orthorhombic lanthanum gallate (110) on a rhombohedral MgPSe3(0001) substrate; r2SCAN+rVV10 with HSE06 band edges; hole barrier from LaGaO3 into MgPSe3 -0.496 eV; electron barrier from MgPSe3 into LaGaO3 2.01 eV